Simulation summary

Compound; Space group; Case; Method; Total magnetic moment per atom [μB per atom]
NiSb; P63/mmc; on the lattice of NiAs; r²SCAN; 0.00
C1 N2 Ti1 V2; P-6m2; cell parameters taken from TiW2CN2; HSE06; 0.40